DFT results

PBEsol run on CsCl-type CuZr, uniaxial strain ε = +0.8% along [110] (remark: doubtful) finished: magnetic moment per atom = 0.09 μB per atom
LDA run on VS₂ [Imma, #74] finished: magnetic moment per atom = 0.30 μB per atom
PBEsol run on CuCoNi₂ [R-3m, #166] finished: magnetic moment per atom = 0.68 μB per atom
PBE run on MnFe₂Pt₂Co₇ [Pmm2, #25], [100]–[010] shear strain: +3% finished: magnetic moment per atom = 1.75 μB per atom